(111) intrinsic stacking fault in a random fcc Au$_{0.917}$Ni$_{0.083}$ alloy, without solute segregation by RPBE on r2SCAN geometries (remark: the same calculation in r2SCAN missed its lab check) → fault energy 38.9 mJ/m²
Ge(100)-(2×1) surface made up of H–Ge–Ge–SH dimers with all SH groups on one side of the row, band of the S-H stretch of SH bonded to Ge (4 modes per cell), in-plane cell area of 1.3 nm² by PBEsol (remark: not checked against measurements) → infrared intensity (per cell, field normal to the surface) 0.4 km/mol